DFT results

r2SCAN gives fluorite-type SrCl2 (Fm-3m) (-2.4% biaxial strain in the (111) plane) a strain energy of 4.986 meV atom⁻¹ and a mean in-plane stress σ<sub>∥</sub> (positive = tensile) of -1.076 GPa.
r²SCAN+D3(BJ) predicts that ZrSnPtS<sub>6</sub> (#156) ([1-100], [0001] shear strain component = +1.5%) has a strain energy of 0.175 meV atom⁻¹ and a tangential stress of 0.171 GPa.
HSE03 predicts that luzonite Cu<sub>3</sub>AsS<sub>4</sub> (under uniaxial strain of +1% in the [100] direction) has a strain energy of 0.330 meV atom⁻¹ and a uniaxial stress (tension positive) of 0.588 GPa.
LDA predicts that AlGa2P2Sb (Cm) (+1% biaxial strain in the (100) plane) has a strain energy of 2.281 meV atom⁻¹ and a mean in-plane stress σ<sub>∥</sub> (positive = tensile) of 1.609 GPa.